First-principles data

When Br4 Ca1 Cs2 I2 Sr1 (space group I4/mmm, tetragonal) is calculated with M06-SX, the electron effective mass m* is 0.33 mₑ. We ran r²SCAN on Ag2 Al1 As1 S4 (space group P1, triclinic) and found that its electron effective mass m* is 0.53 mₑ. When Ag1 Bi1 Cl6 Tl2 (space group Fm3̄m, cubic) is calculated with r²SCAN, the electron effective mass m* is 0.39 mₑ. We ran r2SCAN+D3(BJ)-ATM on Rb3 Sc3 Se2 Te4 (space group C2/m, monoclinic) (remark: doubtful) and found that its electron effective mass m* is 0.68 mₑ. When Cl2 F4 K2 S1 (space group I4/m, tetragonal) is calculated with HSE (remark: doubtful), the electron effective mass m* is 1.22 mₑ. When Al1 Cl6 Li1 Tl2 (space group Fm3̄m, cubic) is calculated with LDA, the electron effective mass m* is 0.36 mₑ. When W3MoSe4Te4 (space group Pmm2) is calculated with rVV10 (remark: doubtful), the electron effective mass m* is 0.68 mₑ. When Al2 Be1 Te4 (space group I4̄, tetragonal) is calculated with r2SCAN+rVV10 (remark: doubtful), the electron effective mass m* is 1.67 mₑ. When N2 Si1 Zn1 (space group P3m1, trigonal) is calculated with GGA-PBEsol, the electron effective mass m* is 0.24 mₑ. We ran rVV10 on Br1 Cl2 I3 Y2 (space group P1, triclinic) (remark: doubtful) and found that its electron effective mass m* is 1.22 mₑ. When Al1 As5 B1 Ga3 (space group Imm2, orthorhombic) is calculated with r²SCAN, the electron effective mass m* is 0.14 mₑ. We ran r²SCAN on ordered Cs₀.₈K₀.₂F (space group I4, tetragonal) and found that its electron effective mass m* is 0.44 mₑ. When Ba2SrPbS4 (space group P2/m) is calculated with GGA-PBEsol (remark: doubtful), the electron effective mass m* is 0.47 mₑ. We ran WC on Ge2 La1 O10 Sc2 Y1 (space group C2, monoclinic) and found that its electron effective mass m* is 0.46 mₑ. We ran r²SCAN on Li1 S2 Y1 (space group I4̄2d, tetragonal) and found that its electron effective mass m* is 0.82 mₑ. When MgAl2SnAs4 (space group I-42m) is calculated with optB86b-vdW, the electron effective mass m* is 0.09 mₑ.